compound  space group  case  theory  spin polarization ratio near the Fermi energy [%]  largest atomic spin magnetic moment [μB]
Nd2Co2Al  Immm  P = 20 GPa  DFT (PBEsol)  75.60  2.833